Simulation summary

| formula | method | remark | 0 K thermochemical limit for the reaction [eV] |
|---|---|---|---|
| gas-phase dissociative electron attachment e⁻ + AlMe2(CH2tBu) → AlMe2⁻ + CH2tBu | PBE0-D3(BJ)//ωB97X-D3(BJ) | not checked against measurements | 2.44 |